Task: estimate the r2SCAN result for La2Pt4Ga3P (P-4m2).
Answer: average QTAIM atomic volume of La 20.9 Å3, average QTAIM atomic volume of Pt 23.1 Å3, average QTAIM atomic volume of Ga 13.7 Å3 and average QTAIM atomic volume of P 16.4 Å3